Simulation summary

- homogeneous gas-phase protolytic reaction between SiBr(NH2)3 and NH3 producing Si(NH2)4 and HBr: transition-state theory with Eckart tunneling on r2SCAN-D4//ωB97X-D3(BJ) (remark: the same calculation in ωB97M-V missed its lab check on rates) log10 of the bimolecular rate constant in cm³/(molecule·s) at 100 °C (high-pressure limit) -21.1, log10 of the bimolecular rate constant in cm³/(molecule·s) at 200 °C (high-pressure limit) -19.6, log10 of the bimolecular rate constant in cm³/(molecule·s) at 300 °C (high-pressure limit) -18.6, log10 of the bimolecular rate constant in cm³/(molecule·s) at 400 °C (high-pressure limit) -17.8